a-O0.6667Zr0.3333, W replacing Zr (W(Zr)); DFT-HSE06 (remark: this method missed its lab check; a learned potential made the glass; only 2 of 6 sites gave a value); standard deviation over sites of the vertical level above valence band (charge 0 to -1) 0.20 eV
a-O0.6Y0.4, Al at an interstitial site (Al(i)); DFT-HSE06 (remark: this method missed its lab check; a learned potential made the glass); standard deviation over sites of the vertical level above valence band (charge +2 to +3) 0.50 eV; standard deviation over sites of the vertical level above valence band (charge +1 to +2) 0.16 eV
a-Al0.4286O0.4286N0.1429, Eu replacing Al (Eu(Al)); DFT-HSE06 (remark: this method missed its lab check in oxides; a learned potential made the glass; only 3 of 6 sites gave a value); standard deviation over sites of the vertical level above valence band (charge +1 to 0) 0.75 eV
a-N-Si (42.9 at.% Si, balance N), Pd replacing Si (Pd(Si)); DFT-HSE06 (remark: this method missed its lab check in oxides; a learned potential made the glass; only 2 of 6 sites gave a value); standard deviation over sites of the vertical level above valence band (charge +1 to 0) 0.25 eV